Calculated properties

formula; space group; case; method; remark; result
ordered InP0.6As0.4; Imm2; -; DFT-LDA; -; E_form -0.21 eV atom⁻¹
SbGa3P2As2; P3m1; at a pressure of 4 GPa; GFN1-xTB (tight binding); -; volume 23.0 Å^3/atom
Sr2AuCoSi2; P-4m2; -; DFT (PBEsol); not the ground state; minimum optical phonon frequency ω_min at the Γ point (imaginary modes negative) 95.17 1/cm
CdZn7Se2Te6; Pmm2; (010)-plane biaxial strain: +1.6%, cell clamped out of plane; DFT (r2SCAN); -; calculated band gap 1.32 eV
Ti5Pd; P4/mmm; -; DFT (PBEsol); -; volume 16.2 Å^3/atom
SrMgPdGe2; I-4m2; -; hybrid DFT (HSE06); -; "D(E) averaged from about 0.2 eV below to about 0.2 eV above E_F 0.272 states/eV per atom; G_Hill 44.97 GPa; VRH Young's modulus 111.2 GPa; c11 121.4 GPa; c12 33.10 GPa; c13 46.53 GPa"
ScCu2NiB; P4/mmm; -; SevenNet-0 (machine-learned potential); -; "G_Hill 44.05 GPa; VRH Young's modulus 121.4 GPa; c11 306.0 GPa; c12 83.40 GPa; c13 87.50 GPa; c33 376.0 GPa"
SrPt2Cu3; P6/mmm; -; DFT-LDA; -; D(E) averaged from about 0.2 eV below to about 0.2 eV above E_F 0.396 states/eV per atom